Calculated properties

Within PBEsol, the point defect Cd$_{Ga}$ in rhombohedral GaAlAsBi [R3m, rhombohedral] (on 1 of 7 sublattice sites) is found to have a lattice constant a of 4.214 Å, a lattice constant c of 21.25 Å, a mean distance from the doped site to its 4 nearest neighbours of 2.726 Å and a change in volume per atom of 0.480 %.